Simulation summary

Q: What does optB86b-vdW give for ZrOSe (No. 129)?
A: The crystallographic density D_x is 6.91 g/cm³.

Q: What does r²SCAN give for Hf2Pd (No. 139)?
A: The crystallographic density D_x is 13.31 g/cm³, the energy above the convex hull of competing phases is -46 meV/atom, the E_coh is 6.12 eV atom⁻¹ and the Fermi-level density of states is 0.58 per eV per atom.

Experimentally, In2O3 (Ia-3) has a cohesive energy of 4.46 eV per atom (heats of formation). Experimentally, In2O3 (bcc, Ia-3) has a density of 7.18 g/cm³.
Q: What does r²SCAN+rVV10 give for indium(III) oxide (No. 164)?
A: The crystallographic density D_x is 7.56 g/cm³ and the E_coh is 4.52 eV atom⁻¹.

Q: What does r²SCAN give for PrOs4B4 (No. 86)?
A: The crystallographic density D_x is 13.58 g/cm³, the energy above the convex hull of competing phases is -34 meV/atom and the Fermi-level density of states is 0.70 per eV per atom.

Task: estimate the r²SCAN+rVV10 result for Cs2Cd2O3 (No. 12).
Answer: crystallographic density D_x 6.12 g/cm³, energy above the convex hull of competing phases 11 meV/atom and E_coh 3.12 eV atom⁻¹

Measurements on Pt3Al (phase not stated) find a density of 17.453 g/cm³ (X-ray).
Q: What does r²SCAN give for Pt3Al (No. 225)?
A: The crystallographic density D_x is 16.83 g/cm³, the energy above the convex hull of competing phases is 245 meV/atom, the E_coh is 5.65 eV atom⁻¹ and the Fermi-level density of states is 0.48 per eV per atom.

Q: What does r²SCAN give for scheelite-type erbium orthovanadate?
A: The crystallographic density D_x is 6.80 g/cm³ and the energy above the convex hull of competing phases is 23 meV/atom.

Q: What does GGA-PBE give for ScZr3 (No. 139)?
A: The crystallographic density D_x is 5.69 g/cm³, the energy above the convex hull of competing phases is 54 meV/atom, the E_coh is 5.65 eV atom⁻¹ and the Fermi-level density of states is 1.59 per eV per atom.

Q: What does GGA-PBEsol give for Tb2Mg3Ni3 (No. 65)?
A: The crystallographic density D_x is 6.09 g/cm³ and the Fermi-level density of states is 0.79 per eV per atom.

Q: What does GGA-PBEsol give for Cu2Be (No. 139)?
A: The crystallographic density D_x is 7.49 g/cm³ and the Fermi-level density of states is 0.25 per eV per atom.

Task: estimate the r²SCAN result for C15 CaNi2 (Fd-3m).
Answer: crystallographic density D_x 5.80 g/cm³, energy above the convex hull of competing phases -19 meV/atom, E_coh 3.92 eV atom⁻¹ and Fermi-level density of states 0.74 per eV per atom

Q: What does r²SCAN give for Re2SiB (No. 63)?
A: The crystallographic density D_x is 14.62 g/cm³, the E_coh is 6.67 eV atom⁻¹ and the Fermi-level density of states is 0.491 per eV per atom.